cuprite (cuprous oxide), magnesium at the copper position neighboring an oxygen monovacancy (Mg$_{Cu}$–V$_{O}$), charge -1, atom: Mg with 4 O at 1.90 to 2.06 Å, part of the defect by PBEsol ΔSCF on r²SCAN geometries (remark: such values missed their lab check, which had only other elements; the frozen core may make Mg's shifts 10 to 20% too large) -> Mg 2p BE shift referenced to the magnesium-on-copper defect with charge +1 -1.81 eV
cubic Sc2O3 (Ia-3), Mg on Sc's site next to a vacancy of O, charge +1, on the Sc site with 6 O at 2.08 to 2.16 Å, atom: Mg with 5 O at 2.00 to 2.11 Å, part of the defect by r²SCAN ΔSCF (remark: such values missed their lab check, which had only other elements; the frozen core may make Mg's shifts 10 to 20% too large) -> Mg 2p BE shift referenced to the magnesium-on-scandium defect with charge -1 0.41 eV, Mg 2p BE shift due to initial-state effects, relative to the Mg-on-Sc defect at q = -1 0.44 eV, Mg 2p XPS shift due to final-state effects (referenced to magnesium substituting for scandium in the -1 charge state) -0.03 eV